## Se2W (#194), Br_Se defect
the study of a defect in HSE06 (in r2SCAN+rVV10's lattice) results
Br's donor level below the conduction-band bottom, by HSE06: 0.24 eV
defect's deepest level by HSE06, from the nearer band edge: 0.24 eV